First-principles data

Within r2SCAN+rVV10, the band of the bend of SiH bonded to Ge and two Si (mixed with the bend of SiH bonded to three Si; 2 modes per cell) at the reacting site before the step H* + H* → H2(g) (at the two atoms of one dimer (Si-H and Si-H)) on otherwise clean Si0.75Ge0.25(001)-2×1 (cell area 2.4 nm²) is found to have a lowest harmonic normal-mode frequency within the band of 590 cm^-1 and an ω<sub>harm</sub> (highest mode of the band) of 614 cm^-1. Within DFT-HSE06, In on Si's site with added H near the interface of SiO2 on Si(001) (model 3) (3.4 Å into the Si from interface 1) (remark: one site in one model; not checked against measurements) is found to have a ΔE<sub>pass</sub> (molecular H<sub>2</sub> reference, E<sub>F</sub> at Si midgap, negative if exothermic) of 0.21 eV. Within HSE06 on r2SCAN+rVV10 geometries, polar orthorhombic (Pca21) Hf<sub>0.5</sub>Zr<sub>0.5</sub>O<sub>2</sub> ((101) film, in-plane biaxial strain 0%, a single quasi-random Hf<sub>16</sub>Zr<sub>16</sub>O<sub>64</sub> configuration, best (lowest) unconstrained path found for reversing P in 32 f.u.) is found to have a calculated bandgap energy (at the transition state) of 5.74 eV. Within HSE06 ΔSCF on r2SCAN geometries, a substitutional nitrogen impurity at the phosphorus site neighboring a substitutional oxygen impurity at the phosphorus site in InP (indium phosphide) (charge -1, atom: O with 3 In at 2.16 to 2.19 Å, part of the defect) (remark: such values missed their lab check; one k-point can split like atoms by about 0.3 eV) is found to have an O 1s core-level binding energy shift relative to substitutional O on the P site in charge state +1 of -1.39 eV. Within DFT-r2SCAN, an O atom (bonded to 1 Ga and 3 Zn; to 2 Ga and 2 Zn without the defect; 1.87 Å from the defect) at an O vacancy (charge +2; the missing O was bonded to 4 Zn; nearest metals Zn at 1.9 Å, Zn at 2.1 Å, Zn at 2.4 Å, Zn at 3.0 Å and Zn at 3.3 Å) in amorphous Ga-Zn-O with Ga:Zn = 1:2 (remark: such values missed their lab check; a learned potential made the glass; the sign means little, as η is near 1) is found to have a ¹⁷O quadrupole coupling C_Q (eQV_zz/h) of -2.70 MHz and an asymmetry parameter η of the electric field gradient tensor of 0.90. Within DFT-HSE06, a substitutional calcium impurity at the zirconium site neighboring a substitutional chlorine impurity at the oxygen site in baddeleyite (zirconia) (charge -2, spin 1/2, on the O site with 3 Zr at a mean 2.09 Å, about C1 symmetry, nucleus: O with 4 Zr at 2.16 to 2.29 Å, 3.75 Å from the atom with the most spin) is found to have a ¹⁷O isotropic hyperfine coupling constant of -0.82 MHz, an anisotropic part b of the ¹⁷O hyperfine interaction (A∥ = a<sub>iso</sub> + 2b) of -2.39 MHz, a ¹⁷O NQCC of -0.49 MHz, a η<sub>Q</sub> of 0.65, a Voronoi atomic spin population ρ of 0.024 electrons and a p-orbital spin population in the atom's PAW sphere of 0.008 electrons. Within rev-vdW-DF2, the band of the scissor of CH2 bonded to C and Rh (mixed with the antisymmetric deformation of CH3 bonded to C; one mode per cell) at the reacting site after the step ZnEt2 → ZnEt* + Et* on pristine Rh(111) (cell area 1.0 nm²) (remark: such values missed their lab check in r2SCAN+rVV10; the product may have lower forms) is found to have a harmonic frequency of 1388 cm^-1. (001)-oriented polar orthorhombic Hf<sub>0.5</sub>Zr<sub>0.5</sub>O<sub>2</sub> (space group Pca2_1) between short-circuited nitrogen-terminated TiN(111) electrodes (8 cation planes thick, ordered alloy, rock-salt TiN strained to fit the film, abrupt single-domain model, polarization counted from cubic fluorite, with 1/2 H added for each outermost cation at its top interface) was studied in RPBE on r2SCAN+rVV10 geometries (remark: not checked against measurements; an electrode reconstructed), where its difference in average electron barrier height of the two interfaces (polarization up minus down) equals 0.10 eV and its energy difference between the two polarisation directions (upward minus downward) equals 0.38 J/m². Within r2SCAN+rVV10, the band of the Si-H stretch of SiH bonded to Ge and two Si (one mode per cell) at the reacting site after the step SiH4(g) → SiH3* + H* (at two bonded surface atoms (bare Ge and bare Ge)) on otherwise H-covered Si(110) (1.3 nm² cell) (remark: not checked against measurements; the product may have lower forms) is found to have an integrated IR absorption intensity per cell, polarised along the surface normal of 6.5 km/mol. Within HSE06 on r2SCAN geometries, a Ga atom (bonded to 5 O; 3.99 Å from the defect) at an O vacancy with one H 2.1 Å away (charge -1; as H on metal; the missing O was bonded to 1 Ga and 3 Zn; the metals nearest to the vacant site are Ga at 1.7 Å, Zn at 1.8 Å, Zn at 2.0 Å, Zn at 2.6 Å and Zn at 2.7 Å) in a-InGaZnO<sub>4</sub> cooled at a rate of 270 × 10¹² K/s (remark: such values missed their lab check; a learned potential made the glass; it may ionize in a larger cell; metals trap two of the electrons, and in HSE06 such forms are almost never as stable as charge +1; includes a lasting rearrangement of the glass) is found to have a ⁷¹Ga C_Q of 15.5 MHz. the reaction Ru(Me-amd)(CO)* → Ru(CO)* + Me-amd* on Ru(10-15) precovered with 11.8 O per nm² (1.35 nm² cell, Me-amd: N,N'-dimethylacetamidinate) was studied in optB88-vdW//rev-vdW-DF2 (remark: the same calculation in rev-vdW-DF2 missed its lab check on clean surfaces' barriers; the saddle has no imaginary mode on a rigid slab; the search may have missed a lower arrangement of the layer; DFT didn't follow the whole path), where its barrier height from the adsorbed reactant to the transition state equals 1.34 eV. polar orthorhombic (space group No. 29) Hf<sub>0.5</sub>Zr<sub>0.5</sub>O<sub>2</sub> co-substituted with La (6.25% of cation sites) and Ce (3.12% of cation sites) plus compensating O-site vacancies (1.56% of O sites) (zero stress, one Zr<sub>15</sub>Hf<sub>14</sub>La<sub>2</sub>CeO<sub>63</sub> SQS supercell, best unconstrained minimum-energy path found for switching 32 f.u.) was studied in HSE06 on r2SCAN+rVV10 geometries (remark: not checked against measurements), where its activation barrier for ferroelectric switching equals 33.9 meV per formula unit. cubic ZrN (zirconium nitride) in Fm-3m (under uniaxial tension along [110], all other stress components relaxed) was studied in DFT-PBEsol, where its true axial stress σ<sub>t</sub> under 1% tensile strain equals 3.52 GPa, its true axial stress σ<sub>t</sub> under 2.5% tensile strain equals 8.58 GPa, its true axial stress σ<sub>t</sub> under 5% tensile strain equals 16.4 GPa, its true axial stress σ<sub>t</sub> under 7.5% tensile strain equals 23.4 GPa, its true axial stress σ<sub>t</sub> under 10% tensile strain equals 29.9 GPa and its true axial stress σ<sub>t</sub> under 12.5% tensile strain equals 35.1 GPa. Within DFT-HSE06, a (V_O + 2H) defect near the interface of SiO<sub>2</sub> on the polar surfaces of GaN (Ga-face (0001) GaN/a-SiO<sub>2</sub> interface 1, 2.5 Å into the SiO<sub>2</sub>) (remark: one site in one model; the passivant doesn't stay bonded at the defect; the defect moves or rebonds away from this site; this method missed its lab check) is found to have a Fermi level position above the GaN VBM where the stable charge state changes between +4 and +2 of 1.37 eV. Within binary-encounter-Bethe (BEB) theory on G0W0 levels//ωB97X-D3(BJ), gaseous ZnCl(OtBu) (name: (tert-butoxo)chlorozinc) (remark: not checked against measurements) is found to have a k<sub>ion</sub> (Maxwellian electrons, k<sub>BT</sub> = 2 eV) of 3.1e-16 m³/s, a k<sub>ion</sub> (Maxwellian electrons, k<sub>BT</sub> = 3 eV) of 3e-15 m³/s, a k<sub>ion</sub> (Maxwellian electrons, k<sub>BT</sub> = 5 eV) of 2.2e-14 m³/s and a k<sub>ion</sub> (Maxwellian electrons, k<sub>BT</sub> = 10 eV) of 1.2e-13 m³/s. A substitutional technetium impurity at the aluminum site in AlN (aluminum nitride) (charge +1, spin 1/2, about Cs symmetry, nucleus: Al with 4 N at 1.87 to 1.92 Å, 2.97 Å from the atom with the most spin, mean of 2 alike) was studied in r2SCAN on HSE06 geometries (remark: the isotropic part lacks core polarization), where its ²⁷Al Fermi contact coupling A<sub>iso</sub> equals 7.22 MHz and its b(²⁷Al) = (A<sub>∥</sub> − A<sub>iso</sub>)/2 equals 0.86 MHz. Within ωB97M-V//ωB97X-D3(BJ), the abstraction NiCl<sub>2</sub>(g) + GeH<sub>3</sub>(g) → NiCl(g) + GeH<sub>3</sub>Cl(g) is found to have an Eckart tunnelling factor κ at 100 °C for the highest TS of 1, an Eckart tunnelling factor κ at 200 °C for the highest TS of 1, an Eckart tunnelling factor κ at 300 °C for the highest TS of 1 and an Eckart tunnelling factor κ at 400 °C for the highest TS of 1. Within r2SCAN + T-matrix and Boltzmann transport, a substitutional sodium impurity at the boron site in c-boron phosphide (net charge +1 e, 1 unpaired e⁻, Na relaxed away from the ideal site, free-carrier scattering not included) (remark: this method missed its lab check on dopants that give free carriers; leaves out scattering by the defect's spin or reorientation; rough, as its spin state depends on the k-points; rough, as an atom is too loosely held to be harmonic; its structure depends on the supercell's size) is found to have a lattice thermal conductivity at room temperature for a defect concentration of 1 × 10¹⁷ cm⁻³ of 459 W m-1 K-1, a phononic thermal conductivity at room temperature with 1 × 10¹⁸ defects per cubic centimeter of 432 W m-1 K-1, a k<sub>L</sub> (300 K, defect conc. 1e19 cm⁻³) of 319 W m-1 K-1, a lattice thermal conductivity (LTC) with 1 × 10^20 defects/cm^3 at room temperature of 122 W m-1 K-1 and a phonon thermal conductivity at room temperature and a defect density of 1 × 10²¹ cm⁻³ of 27.5 W m-1 K-1. Within HSE06 on r2SCAN geometries, iron on the boron sublattice at the B-core 90° Shockley partial dislocation in cubic BAs (boron arsenide) in F-43m (Burgers vector 1/6⟨112⟩, line along ⟨110⟩, glide plane (111), core structure: glide set, with the double-period reconstruction, one defect per 13.5 Å of line) (remark: the same calculation in r2SCAN missed its lab check in Si) is found to have an E<sub>b</sub> to the dislocation (E<sub>b</sub> > 0 attractive), E<sub>F</sub> at midgap, q<sub>core</sub> = 0, q<sub>bulk</sub> = -1 of 1.27 eV, an E<sub>b</sub> to the dislocation (q = +1, E<sub>b</sub> > 0 attractive) of 2.31 eV and an E<sub>b</sub> to the dislocation (q = 0, E<sub>b</sub> > 0 attractive) of 1.61 eV. the reaction WOF4* → WOF3* + F* on Si-terminated tetragonal WSi2(112) precovered with 12.1 O per nm² (1.24 nm² cell) was studied in harmonic transition-state theory on r2SCAN+rVV10//rev-vdW-DF2 (remark: the same calculation in rev-vdW-DF2 missed its lab check on clean surfaces' barriers; the surface itself rearranges; an adsorbed state may be short-lived; it may split as it lands; the barrier may be too high, as the path starts above the reactants' lowest state; the layer rearranges into a higher form than its reference, and a lower one may exist; may include a further rebuilding of the surface; DFT didn't follow the whole path; an earlier saddle may be higher), where its log10 of the forward rate constant in s⁻¹ at 200 °C equals 9.4, its log10 of the forward rate constant in s⁻¹ at 300 °C equals 10.0 and its log10 of the forward rate constant in s⁻¹ at 400 °C equals 10.4. Interstitial Au in zinc-blende GeSi in F-43m (ordered model, charge +1, no free-carrier scattering) was studied in HSE06 (partly with r2SCAN force constants) + T-matrix and Boltzmann transport (remark: the same calculation in r2SCAN missed its lab check on dopants that give free carriers; may not be converged in the phonon mesh; the real, disordered material conducts heat much less well; rough, as an atom is too loosely held to be harmonic), where its lattice thermal conductivity at room temperature for a defect concentration of 1 × 10¹⁷ cm⁻³ equals 130 W m-1 K-1, its phononic thermal conductivity at room temperature with 1 × 10¹⁸ defects per cubic centimeter equals 116 W m-1 K-1, its k<sub>L</sub> (300 K, defect conc. 1e19 cm⁻³) equals 76.8 W m-1 K-1 and its lattice thermal conductivity (LTC) with 1 × 10^20 defects/cm^3 at room temperature equals 29.1 W m-1 K-1. Within RPBE//rev-vdW-DF2, the elementary step SiCl<sub>4</sub>(ads) → SiCl<sub>3</sub>(ads) + Cl(ads) on PF<sub>3</sub>-precovered (2.9 nm⁻²) δ-Ni<sub>2</sub>Si(100) with Ni termination, indexed in the b < a < c setting (surface cell area 1.05 nm²) (remark: the layer rearranges into a higher form than its reference, and a lower one may exist; any barrier to entering the layer is left out; the saddle is mainly another motion than the bond's breaking) is found to have an E<sub>TS</sub> − E(gas-phase reactant) of 1.39 eV. a freestanding ZnO thin film with (0001) orientation and 6 cation layers derived from the wurtzite structure (P63mc) (2×2 periodicity, ion pairs adsorbed at 4 per 36 Å², NH<sub>2</sub>⁻ on the positive side and H⁺ on the negative side) was studied in PBEsol on r2SCAN+rVV10 geometries (remark: not checked against measurements; includes the effect of the field from its faces' net charge), where its slab energy in excess of the bulk crystal and free NH<sub>3</sub> at 0 K, divided by the total area of both surfaces equals 0.838 J/m² and its E − E(bulk P63mc wurtzite + free NH<sub>3</sub>) at 0 K equals 157.7 meV per cation. Within RPBE//r2SCAN+rVV10, the reaction Ga(HCOO)2* + F* + HCOOH(g) → Ga(HCOO)3* + HF(g) at a top Ga atom (originally bonded to 6 F) on sixfold-coordinated site on GaF<sub>3</sub>(01-12) (2.01 nm² surface cell) (remark: not checked against measurements; a state may be metastable) is found to have a reaction energy of ligand uptake of 0.70 eV.